crystal & symmetry & system & functional & result & observed \\
\hline
AlF$_{3}$ & I4/mcm & - & r²SCAN & density 3.07 g/cm³; energy above competing phases 6 meV/atom; cohesive energy 5.42 eV/atom & AlF3 (R-3c): cohesive energy 2067.5 kJ/mol (298 K, standard enthalpy of atomisation); AlF3 (trigonal, R-3c): density 3.1 g/cm³ \\
AuLi$_{3}$O$_{3}$ & P4$_{2}$/mnm & - & r²SCAN & density 5.98 g/cm³; energy above competing phases -22 meV/atom; cohesive energy 3.89 eV/atom & density 5.93 g/cm³ (powder, from unit cell) \\
FeMn$_{3}$ & P6$_{3}$/mmc & spin-unpolarized & GGA-PBE & density 8.68 g/cm³; cohesive energy 4.11 eV/atom; states at Fermi level 1.27 per eV per atom & - \\
CuRb$_{2}$S$_{4}$Ta & C2 & - & r²SCAN+rVV10 & density 4.12 g/cm³; energy above competing phases -11 meV/atom; cohesive energy 4.57 eV/atom & - \\
Br$_{5}$Ta & C2/m & - & rev-vdW-DF2 & density 5.18 g/cm³; energy above competing phases -163 meV/atom & Br5Ta (phase not stated): density 4.99 g/cm³ (298 K) \\
B$_{2}$Ir$_{3}$Yb & P6/mmm & - & r²SCAN & density 16.13 g/cm³; energy above competing phases -15 meV/atom; cohesive energy 6.66 eV/atom; states at Fermi level 0.76 per eV per atom & - \\
GaLaLi$_{2}$Se$_{4}$ & I-42m & - & GGA-PBE & density 4.81 g/cm³; energy above competing phases 35 meV/atom; cohesive energy 3.87 eV/atom & - \\
Au$_{4}$Pt$_{18}$Sr$_{3}$ & R-3m & - & r²SCAN & density 16.38 g/cm³; cohesive energy 5.25 eV/atom; states at Fermi level 0.619 per eV per atom & - \\
Hf$_{2}$Se$_{5}$Sn & Pmmn & - & r²SCAN+rVV10 & density 6.05 g/cm³; energy above competing phases 84 meV/atom; cohesive energy 4.99 eV/atom & - \\
AlB2-type YB2 & P6/mmm & - & GGA-PBE & density 5.06 g/cm³; cohesive energy 6.14 eV/atom; states at Fermi level 0.32 per eV per atom & density 5.07 g/cm³ (AlB2 type, calculated from lattice constants, X-ray density) \\
CsLuS$_{2}$ & P6$_{3}$/mmc & - & r²SCAN & density 5.56 g/cm³; energy above competing phases -67 meV/atom; cohesive energy 4.82 eV/atom & - \\
SiAs & P63/mmc & - & r²SCAN & density 3.57 g/cm³; energy above competing phases 16 meV/atom; cohesive energy 3.88 eV/atom & SiAs (C2/m): density 3.76 g/cm³ \\
Ti$_{2}$Zr & P6$_{3}$/mmc & - & GGA-PBE & density 5.30 g/cm³; cohesive energy 5.46 eV/atom; states at Fermi level 1.84 per eV per atom & - \\
HNaO & P2$_{1}$2$_{1}$2$_{1}$ & - & GGA-PBE & density 1.88 g/cm³; energy above competing phases -116 meV/atom; cohesive energy 3.48 eV/atom & HNaO (Cmcm): density 2.03 g/cm³, cohesive energy 999.75 kJ/mol (298 K) \\
CaH$_{4}$K$_{2}$ & I4/mmm & - & r²SCAN & density 1.48 g/cm³; energy above competing phases 28 meV/atom; cohesive energy 2.30 eV/atom & - \\
1T-NbS2 & P-3m1 & - & r²SCAN+rVV10 & density 4.47 g/cm³; energy above competing phases 42 meV/atom; cohesive energy 5.49 eV/atom; states at Fermi level 0.64 per eV per atom & NbS2 (phase not stated): cohesive energy 5.68 eV per atom; NbS2 (rhombohedral, R3m): density 4.4 g/cm³ (298 K) \\